Computed values

Compound	System	Method	Calculated highest occupied to lowest unoccupied eigenvalue gap [eV]
cubic tin(II) telluride	neutral tin antisite on the tellurium site, 32-site supercell	DFT-PBEsol	0.000